Simulation summary

## bare tungsten(110), reaction Ru(EtCp)2 → Ru(EtCp)* + EtCp* (Ru(EtCp)2 = bis(ethylcyclopentadienyl)ruthenium) at a full inhibitor layer of butylphosphonic acid (bound by BuPO3H2 → PC4H10O3* + ½ H2; 5.4 per nm²), less one molecule per cell,, cell footprint 1.48 nm²
rev-vdW-DF2//r2SCAN+rVV10 results
remark: not checked against measurements; from a constrained structure, not a true saddle; the inhibitors move aside, over an unknown barrier; the reference layer relaxed to a lower form
apparent barrier (transition state vs. separated reactants): 9.33 eV
surface reaction barrier starting from the adsorbed state: 9.83 eV
inhibitor-induced shift in transition-state energy (inhibited minus uninhibited surface, each at its best site): 12.22 eV

## bare ruthenium(0001), reaction [C2H3O2]* + MoCl5 → Cl* + [C2H3O2]MoCl4* at a full inhibitor layer of acetic acid (bound by AcOH → C2H3O2* + ½ H2; 7.6 per nm²), less one molecule per cell,, cell footprint 1.57 nm²
rev-vdW-DF2//r2SCAN+rVV10 results
remark: not checked against measurements; from a constrained structure, not a true saddle; the top may be a constrained point on the way into the layer
apparent barrier (transition state vs. separated reactants): -0.53 eV

## amorphous HfO2 with 6.7 OH per nm², reaction O-H* + HfCp(NMe2)3 → O-Hf(C5H5)(NMe2)2* + HNMe2 (HfCp(NMe2)3 = (cyclopentadienyl)tris(dimethylamido)hafnium) at a full inhibitor layer of iodoethane (bound by EtI → C2H5* + I*; 1.7 per nm²), 1.19 nm² cell
HSE06-D3(BJ)//r2SCAN+rVV10 results
remark: not checked against measurements; from a constrained structure, not a true saddle; one patch of a glass that a learned potential made
apparent barrier (transition state vs. separated reactants): -0.32 eV
surface reaction barrier starting from the adsorbed state: 0.85 eV
inhibitor-induced shift in transition-state energy (inhibited minus uninhibited surface, each at its best site): 1.43 eV

## a-SiO$_2$ with a surface OH coverage of 4.1 per nm², reaction O-H* + SiH3Cl → O-SiH3* + HCl, cell footprint 1.45 nm²
rev-vdW-DF2//r2SCAN+rVV10 results
remark: r2SCAN+rVV10 missed its lab check on barriers; one patch of a glass that a learned potential made; the reference surface relaxed to a lower form; the slab has a lower form
apparent barrier (transition state vs. separated reactants): 0.49 eV

## bare amorphous Al$_2$O$_3$ surface, reaction [C4H12NSi]* + MoCl5 → Cl* + [C4H12NSi]MoCl4* at a full inhibitor layer of (dimethylamino)trimethylsilane (bound by SiMe3(NMe2) → SiC4H12N* + CH3*; 0.9 per nm²), cell footprint 1.11 nm²
HSE06-D3(BJ)//r2SCAN+rVV10 results
remark: not checked against measurements; from a constrained structure, not a true saddle; one patch of a glass that a learned potential made; the true top may be higher
apparent barrier (transition state vs. separated reactants): 0.12 eV
surface reaction barrier starting from the adsorbed state: 1.76 eV

## amorphous Si$_3$N$_4$, surface groups: 4.3 NH$_2$/nm² + 4.3 NH/nm², reaction [C2H3O2]* + Hf(NMe2)4 → NMe2* + [C2H3O2]Hf(NMe2)3 (Hf(NMe2)4 = tetrakis(dimethylamido)hafnium) at a full inhibitor layer of acetic acid (bound by AcOH + NH2* → C2H3O2* + NH3; 4.3 per nm²), less one molecule per cell,, cell footprint 1.16 nm²
HSE06-D3(BJ)//r2SCAN+rVV10 results
remark: not checked against measurements; from a constrained structure, not a true saddle; its edge-sharing tetrahedra may be unusually reactive; one patch of a glass that a learned potential made; the slab has a lower form
apparent barrier (transition state vs. separated reactants): 0.46 eV
surface reaction barrier starting from the adsorbed state: 1.53 eV